First-principles data

PdPtZnZr in Imm2
functional: HSEsol
remark: without LO-TO splitting
maximum zone-center phonon frequency (no LO-TO splitting): 195 cm^-1

AlCuTi2 in Pmmm
functional: PBEsol
remark: without LO-TO splitting
maximum zone-center phonon frequency (no LO-TO splitting): 344 cm^-1

BrCl2In in C2/m, +3% [010]/[001] shear strain
functional: PET-OMat-S+D3(BJ) (machine-learned potential)
remark: without LO-TO splitting
maximum zone-center phonon frequency (no LO-TO splitting): 269 cm^-1

CuLaMg in P4/nmm
functional: HSE06
remark: without LO-TO splitting
maximum zone-center phonon frequency (no LO-TO splitting): 279 cm^-1